At the DFT-PBE level, Al7 Cu3 Ir2 Ru2 (P4mm) (under biaxial strain of +1.2% in the (100) plane) shows a lattice constant c of 21.00 Å, a density of 8.362 g/cm³, a mean distance to the nearest neighbour of 2.584 Å, a shortest distance from Ir to its first shell of neighbours of 2.575 Å, a longest distance from Ir to its first shell of neighbours of 3.055 Å and a strain normal to the (100) plane of -0.968 %.

At the DFT (LDA) level, D03 Fe3Ni (pressure: 6 GPa) shows a density of states within about 0.2 eV of the Fermi level of 1.310 states/eV per atom, a mean Fermi velocity of 1.871 10⁵ m/s, a spin polarisation near the Fermi level of -55.82 % and a largest spin moment on one atom of 2.545 μB.

At the DFT-PBE level, C1 In1 Sn1 Ta1 (P3m1) (pressure: 0.5 GPa) shows a volume of 20.4 Å³ per atom.

According to LAK, Mg1 O2 Sn1 (P21/m) (+0.5% axial strain in the [010] direction) has a calculated smallest direct gap of 2.969 eV.

According to DFT (r2SCAN), Al5 Ni1 (C2/m) (under biaxial strain of +4.5% in the (001) plane) has a density of states within about 0.2 eV of the Fermi level of 0.405 states/eV per atom and a mean in-plane stress, positive in tension of 6.083 GPa.

At the PET-OMat-S (machine-learned potential) level, ordered CsGeBr1.5I1.5 (Cm) shows a formation energy of -1.11 eV per atom.

According to DFT-PBEsol, Bi2MnFeO6 (R3) (-3% biaxial strain in the (0001) plane) (remark: doubtful) has an energy relative to the unstrained cell of 18.40 meV/atom.

According to PBEsol+D3(BJ), ordered Cs0.5Li0.5AuCl3 (I-4m2) has a lowest optical phonon at the zone centre (negative if imaginary) of -168.9 cm⁻¹.